DFT results

## Fe6CoCr in I4/mmm, No. 139
r²SCAN results
remark: doubtful
Poisson's ratio (Voigt–Reuss–Hill average): 0.280
longitudinal acoustic velocity (polycrystalline average): 5.771 km/s
vt (polycrystal): 3.191 km/s
Debye temperature ΘD from the average sound velocity: 464.9 K

## RhCa2 in Pnma, No. 62
OFR2 results
remark: doubtful: it includes the strain energy of another functional's geometry
total energy with respect to the Fm-3m structure: -73.25 meV atom⁻¹

## CdCaBaP2 in Cmc2_1, No. 36
PBEsol results
hole effective mass (harmonic mean over directions): 0.394 m_e

## Ba4Zr3O10 in I4/mmm
GAM results
remark: doubtful
hole effective mass (harmonic mean over directions): 1.666 m_e

## La2AlSi in Amm2
optB88-vdW results
bulk elastic modulus: 56 GPa

## LaZnSrBaTe4 in P2/m, No. 10
r²SCAN results
bulk elastic modulus: 32 GPa

## Au5CaSi2 in Immm, No. 71, +0.5% [010] uniaxial strain
r²SCAN results
density of states N(E) averaged over approximately EF ± 0.2 eV: 0.294 states/eV per atom
energy difference ΔE with respect to the unstrained lattice: 0.236 meV atom⁻¹
uniaxial normal stress (compression negative): 0.747 GPa

## CsHSb2MoO9 in P2_1/c, No. 14
DD-r2SCANH+SOC results
calculated Eg (direct): 5.144 eV